## aqueous [Sn(SO4)(OH)(H2O)2]⁻, distorted seesaw, singlet, ligand bound by 1 sulfuryl O; ligand, in any protonation state: sulfate
B3LYP-D4/C-PCM with no outer waters results
bond length from Sn to the ligand's sulfuryl O: 2.224 Å
bond length from Sn to hydroxide: 2.077 Å
shortest bond length from Sn to water: 2.581 Å
longest bond length from Sn to water: 2.597 Å